An Ag atom occupying a Si lattice site in GeSi₃ (space group P4̄m2) (ordered alloy, Wyckoff position 2g with 2 Si and 2 Ge neighbors at an average distance of 2.38 Å, chemical potentials of the pure elements) was studied in HSE06 (remark: not checked against measurements), where its formation energy (EF = Eg/2) equals 2.88 eV, its equilibrium charge state for a mid-gap Fermi level equals 0.00 e, its defect formation energy at the valence band maximum (q = +1) equals 2.63 eV, its defect formation energy at the valence band maximum (q = 0) equals 2.88 eV and its defect formation energy at the valence band maximum (q = -1) equals 3.45 eV.
Within LC-ωPBE-D3(BJ)/SMD//B3LYP-D4, the breaking of the silicon-silicon bond in SiH(SiH₃)(OH)-SiH₃ (a molecular model of silicon) by HF under aqueous conditions (1 M etchant, 3 more waters treated explicitly, associative channel) (remark: this method missed its lab check; the change with temperature is unreliable) is found to have a log10 of the per-bond transition state theory rate in s⁻¹ at 80 °C in 1 M etchant of -3.7.